Simulation summary

crystal; space group; theory; ΔHf [eV/atom]
GaAl2BN4; Pmn21; r2SCAN; -1.2
Al2SeF4; C2/m; r²SCAN+rVV10; -3.1